Calculated properties

Formula & Symmetry & System & Functional & Remark & Result \\
\hline
ordered PtS0.25Se1.75 & P3m1 & neutral lithium interstitial defect (Li_i), relative to the pure elements, supercell of 36 atoms & r2SCAN+D3(BJ) & - & defect formation energy -1.1 eV \\
V4CuAgGa2 intermetallic & Pm & - & MACE-MPA-0 (machine-learned potential) & - & bulk modulus 121 GPa \\
RuAsSe & P2_1/c & (010) face, 9.1 Å thin film & r²SCAN & - & work function 4.7 eV \\
AgCu7 intermetallic & Fmmm & gold-on-silver substitution (Au_Ag), 1 of 4 replaced & LDA & doubtful: it includes the strain energy of another functional's geometry & substitution energy -0.4 eV \\
Tl5InS4 & C2/m & sheet, 2 layers & HSEsol & - & calculated smallest direct gap 1.446 eV \\
BaCu3O4 (barium copper oxide) & Cmmm & - & r2SCAN+D3(BJ)-ATM & - & largest spin moment on one atom 0.567 μB \\
ordered Sb2S0.5Te2.5 & - & bismuth-on-tellurium substitution (Bi_Te) (site 3 of 3) in a sheet, 1 of 10 replaced & PBEsol & doubtful & substitution energy 1.2 eV \\
Sr2SnI6 (strontium tin iodide) & C2/m & nanosheet, 1-layer & optB86b-vdW & - & calculated smallest direct gap 2.741 eV \\
Mg12RhIn3 intermetallic & P4/mmm & neutral hydrogen interstitial defect (H_i), relative to the pure elements, supercell of 32 atoms & r²SCAN & - & defect formation energy 0.0 eV \\
Si3Ge2Sn & Pm & In substituting for Si (site 5 of 6), 1 in 12 & WC & - & calculated gap between filled and empty levels 0.000 eV \\
La3Ti2N6 & I4/mmm & - & OFR2 & doubtful: it includes the strain energy of another functional's geometry & energy of formation -1.7 eV per atom \\
IrPd3Zn4 intermetallic & P4/mmm & - & MACE-MPA-0 (machine-learned potential) & - & volume 14 Å³ per atom \\